DFT results

HSE gives Y2MnO5 (yttrium manganese oxide) (space group C2/m, no. 12) a calculated band gap of 3.3 eV.
r²SCAN predicts that ScTaIr2Sb2 (scandium tantalum iridium antimonide) (space group I-42d, no. 122) has a calculated band gap of 1.3 eV.
r²SCAN gives Ag2AlBO4 (space group I-4) a calculated band gap of 1.3 eV.
HSE gives AgCuSb2Se4 (space group P21/c, no. 14) a calculated band gap of 1.4 eV.
r2SCAN+rVV10 gives Cs4Cd3Te7 (cesium cadmium telluride) (space group Cm, no. 8) a calculated band gap of 0.5 eV.
HSE gives wurtzite MgTe (space group P63mc) a calculated band gap of 3.4 eV. In experiments on MgTe (P63mc), the band gap is 3.49 eV (β, wurtzite, direct).
r²SCAN predicts that SiC (space group R-3m) has a calculated band gap of 1.3 eV. Experiment gives SiC (8H, P63mc) a band gap of 2.86 eV (indirect, exciton gap).
HSE predicts that Cu2TiSe3 (copper titanium selenide) (space group C222, no. 21) has a calculated band gap of 1.5 eV.
HSE gives Ag3In2AlO6 (silver indium aluminum oxide) (space group C2/m, no. 12) a calculated band gap of 2.0 eV.
r²SCAN gives Ti2GeN (space group P63/mmc, no. 194) a calculated band gap of 0.0 eV.
r²SCAN gives V2Mn3Fe4AlSi2 (space group P-3m1, no. 164) a calculated band gap of 0.0 eV.
r²SCAN gives CuAl4BSe8 (space group F-43m, no. 216) a calculated band gap of 0.0 eV.
OFR2 gives the Pa-Fe-Co compound PaFeCo4 (space group P-6m2, no. 187) a calculated band gap of 0.0 eV.
HSE06+D3 gives SmSbS3 (space group Pnma, no. 62) (remark: 4f levels left out) a calculated band gap of 1.5 eV.
HSE predicts that LiMg2GaTe4 (lithium magnesium gallium telluride) (space group I-42m, no. 121) has a calculated band gap of 2.7 eV.
HSE predicts that Cs2NaPt3IrTe6 (space group R-3m, no. 166) has a calculated band gap of 1.6 eV.